Calculated properties

adsorbate-free Ir (111) facet, surface Ir atom (bonded to H and 9 Ir, and to Si of the adsorbate; 0.1 Å above the adsorbate-free surface's top heavy atom; one of 2 alike) beside reacted SiH2Cl2 (split into Cl2Si (on Ir) and 2 × H (on Ir)), coverage 0.98 per nm² by r2SCAN on r2SCAN+rVV10 geometries (remark: other products may be lower) => Bader atomic charge q(Ir) in the electronic ground state -0.50 e, Q_Bader of Ir (final state, incl. core-hole charge) -0.60 e